Formula & Symmetry & System & Method & Specific surface energy [J/m^2] \\
\hline
YGaF$_{6}$ (001) & Fm$\bar{3}$m & 8.1 Å thick & PBEsol & 0.61 \\